Q: What does PBEsol give for double perovskite ScNaCs₂Cl₆ (No. 225)?
A: The K0 is 23 GPa.

Task: estimate the PBE result for hexagonal CrSr₃N₃ (No. 176) (+3% uniaxial deformation along [11̄00], cell otherwise fixed).
Answer: avg. NN distance rNN 2.135 Å, shortest Cr nearest-neighbour distance 1.724 Å and longest Cr bond length in the first coordination shell 1.729 Å

Q: What does GFN1-xTB (tight binding) give for orthorhombic B₄P₂AsSb (No. 25) (+1% uniaxial strain parallel to [001])?
A: The strain energy Es is 0.919 meV/atom and the σ (uniaxial, tension positive) is 2.225 GPa.

Task: estimate the MACE-MPA-0 (machine-learned potential) result for rhombohedral ZrIn₂SnO₆ (No. 155) (remark: without LO-TO splitting).
Answer: highest optical phonon frequency at Γ 597 cm-1

Task: estimate the r²SCAN result for orthorhombic BaI2 (Pnma).
Answer: calculated band gap 3.72 eV

Task: estimate the PBE result for tetragonal TiHfSe₄ (No. 141).
Answer: lowest zone-centre optic mode frequency (negative when imaginary) -30.57 cm-1

Q: What does PBE give for orthorhombic TaTiSi₄ (No. 22) (at a pressure of 8 GPa)?
A: The density of states within about 0.2 eV of the Fermi energy is 0.249 states/eV per atom.

Q: What does PET-OMAD-S (machine-learned potential) give for Cs2AgBiI6 (P4/mmm)?
A: The K0 is 19 GPa.

Q: What does HSE06 give for trigonal Sn₂TiS₃Se₃ (No. 156) ((0001)-plane biaxial strain: -2.25%, cell clamped out of plane)?
A: The calculated min. direct gap is 0.942 eV.

Task: estimate the PBEsol result for rhombohedral In₂PAs (No. 160) (remark: doubtful: it includes the strain energy of another functional's geometry).
Answer: formation enthalpy -0.20 eV per atom

Q: What does PBEsol give for HfZrSe4 (P21/c)?
A: The formation enthalpy is -1.20 eV per atom.

Task: estimate the PBEsol result for InAlPAs (R3m) (+1% biaxial strain in the (10-10) plane).
Answer: cell length a 4.063 Å, lattice parameter c 20.30 Å, D_calc 4.217 g/cc, avg. NN distance rNN 2.480 Å, shortest As nearest-neighbour distance 2.461 Å and longest As bond length in the first coordination shell 2.577 Å

Task: estimate the MACE-MPA-0 (machine-learned potential) result for monoclinic Ti₂Ta₄N₃ (No. 12).
Answer: VRH shear modulus G 109.9 GPa, Young's modulus (Voigt–Reuss–Hill average) 291.1 GPa, Poisson's ratio (Voigt–Reuss–Hill average) 0.324, longitudinal acoustic velocity (polycrystalline average) 5.903 km/s, vt (polycrystal) 3.013 km/s and ΘD (elastic) 426.1 K

Task: estimate the SevenNet-0 (machine-learned potential) result for Heusler Ni₂MnGe.
Answer: lowest zone-centre optic mode frequency (negative when imaginary) 110.7 cm-1

Q: What does revTPSS give for tetragonal Sr₂SbNbO₆ (No. 87)?
A: The average electron effective mass is 0.46 m_e.

Q: What does PW91 give for V₂Ta Laves phase (No. 227)?
A: The density of states within about 0.2 eV of the Fermi energy is 1.353 states/eV per atom.

Task: estimate the SevenNet-l3i5+D3(BJ) (machine-learned potential) result for tetragonal TiZrHf₂Se₈ (No. 121).
Answer: formation enthalpy -1.04 eV per atom

In experiments on unstrained TiO2 (anatase, I41/amd), the hole mass is 0.8 m_e (298 K).
Task: estimate the GFN1-xTB (tight binding) result for rutile (TiO₂) (biaxially strained by -1% in the (001) plane).
Answer: harmonic average of the effective mass of holes over crystal directions 0.819 m_e, strain energy Es 1.458 meV/atom and average in-plane stress (σxx + σyy)/2 (tensile > 0) -2.558 GPa

Experiment gives unstrained TiBaO3 (P4mm) a smallest direct gap of 3.05 eV (298 K, optical absorption).
Task: estimate the r²SCAN result for tetragonal TiBaO₃ (No. 99) (biaxially strained by -1% in the (001) plane).
Answer: calculated min. direct gap 2.783 eV

Q: What does r²SCAN give for MgCdZnO3 (Cm) (+0.5% biaxial strain in the (001) plane)?
A: The longest Mg bond length in the first coordination shell is 2.024 Å and the out-of-plane strain ε⊥ for the (001) orientation is -0.597 %.

Q: What does PBE+D3(BJ) give for orthorhombic MoReTa₂S₈ (No. 25)?
A: The cell volume per atom is 17.8 Å³ per atom.

Task: estimate the SevenNet-l3i5 (machine-learned potential) result for cubic AuFeV₆ (No. 200).
Answer: VRH shear modulus G 50.62 GPa, Young's modulus (Voigt–Reuss–Hill average) 138.6 GPa, elastic stiffness c11 234.2 GPa, elastic stiffness c12 146.4 GPa, elastic stiffness c44 55.68 GPa and Poisson's ratio (Voigt–Reuss–Hill average) 0.369

Experimentally, SiO2 (amorphous) has an electron mass of 0.5 m_e (film, tunnelling effective mass, thermally grown thin oxide, Fowler-Nordheim tunnelling).
Task: estimate the r²SCAN result for orthorhombic SiO₂ (No. 20) (biaxially strained by -4.5% in the (100) plane).
Answer: average electron effective mass 0.52 m_e

Q: What does PBEsol give for FeCo3 (Pmmm) (+2% uniaxial strain along [010], other dimensions held)?
A: The avg. NN distance rNN is 2.445 Å, the shortest Fe nearest-neighbour distance is 2.467 Å and the longest Fe bond length in the first coordination shell is 2.498 Å.

Task: estimate the PBE+U result for orthorhombic Mn₃Sc₃Li₄O₁₂ (No. 22).
Answer: cell length a 5.735 Å, lattice parameter b 9.493 Å and lattice parameter c 17.23 Å

Task: estimate the optB88-vdW result for monoclinic NbAsO₅ (No. 9).
Answer: calculated band gap 1.90 eV

Task: estimate the PW91 result for rhombohedral Pt₃ScAgO₈ (No. 160) (remark: doubtful).
Answer: harmonic average of the effective mass of holes over crystal directions 4.610 m_e

Task: estimate the PW91 result for tetragonal OsMnMoZr (No. 119).
Answer: net magnetization 0.00 μ_B/atom

Q: What does PBEsol give for tetragonal Sn₂PbBaO₆ (No. 123)?
A: The average electron effective mass is 0.22 m_e.

Task: estimate the GFN1-xTB (tight binding) result for monoclinic Al₇N₂P₃As₂ (No. 8) (at a pressure of 1.5 GPa).
Answer: cell volume per atom 18.0 Å³ per atom

Q: What does revPBE+D3(BJ) give for a two-dimensional crystal of BiSb₅Se₃Te₆ (+1.5% uniaxial strain along the shortest lattice vector, other dimensions fixed)?
A: The electron affinity χ is 4.35 eV.

Task: estimate the PBE+U result for rhombohedral Li₄SbNi₃O₈ (No. 166).
Answer: net magnetization 0.31 μ_B/atom